Computed values

Formula & Case & Method & Remark & Result \\
\hline
the gas-phase reaction TeHCl → Te + HCl & - & PBE0-D3(BJ) & not checked against measurements; the products need a change of spin & activation enthalpy at 298 K (one step) 154.9 kJ/mol; activation entropy at 298 K and 1 bar (one step) 0 J/(mol K) \\
amorphous Ta2O5 with 4.7 OH per nm² & reaction Hf(OiPr)4 → Hf(OiPr)3* + OiPr* (Hf(OiPr)4 = tetraisopropoxohafnium), 1.27 nm² cell & r2SCAN+rVV10 & not checked against measurements; one patch of a glass that a learned potential made; the slab has a lower form & reaction energy (from the separated reactants to the adsorbed products) -3.16 eV \\